formula  case  theory  remark  result
hydroxylated (101) face of α-cristobalite SiO2 with 4.9 OH nm⁻² present as single silanols  band of the Si-O stretch of O bonded to Al and Si (mixed with the bend of OH bonded to Al and Si; one mode per cell) at the reacting site after the step O-SiMe3* + AlMe2(OiPr) → O-AlMe(OiPr)* + SiMe4 (earlier: SiMe3(NMe2) binds at O-H and loses NMe2 as HNMe2), 1.6 nm² per periodic cell  r2SCAN+rVV10  not checked against measurements; the product may have lower forms  infrared intensity (per cell, field normal to the surface) 47 km/mol
hydroxylated monoclinic HfO2(-111) with terminal and bridging OH densities of 2.3 and 2.3 nm⁻² respectively  band of the umbrella of CH3 bonded to In (2 modes per cell) at the reacting site after the step O-H* + InMe3 → O-InMe2* + CH4, 1.3 nm² per periodic cell  PBEsol  not checked against measurements; another conformer than in r2SCAN+rVV10; noisy force constants; the product may have lower forms  infrared intensity (per cell, field normal to the surface) 2.8 km/mol
β-Si3N4(0001) surface terminated with 6.0 NH2 and 6.0 NH per nm²  band of the wag of NH2 bonded to Si (mixed with the bend of NH bonded to two Si; one mode per cell) at the reacting site after the step Ru(dmbd)(CO)3 → Ru(dmbd)(CO)2* + CO (dmbd = 2,3-dimethylbutadiene), 1.5 nm² per periodic cell  r2SCAN+rVV10  not checked against measurements; the product may have lower forms; less sure, as it couples to atoms that were held  infrared intensity (per cell, field normal to the surface) 6.1 km/mol
bare Mo(110)  band of the C-H stretch of CH3 bonded to N (the higher in wavenumber of 2 such; 2 modes per cell) at the reacting site before the step NMe2* → MeN=CH2* + H* (earlier: NMe2 is adsorbed alone), 1.1 nm² cell  rev-vdW-DF2  not checked against measurements  infrared intensity (per cell, field normal to the surface) 60 km/mol
(2×1) Si(001) with H termination everywhere else  band of the Si-Cl stretch of Cl bonded to Si (one mode per cell) at the reacting site before the step Cl* + H* → HCl(g) (with both atoms from the first of two neighbouring top atoms that aren't dimerised (SiH-Cl and GeH-H); each site atom also has an outer H), 2.4 nm² per periodic cell  PBEsol  not checked against measurements; rough, from few k-points  infrared intensity (per cell, summed over both in-plane directions) 8.6 km/mol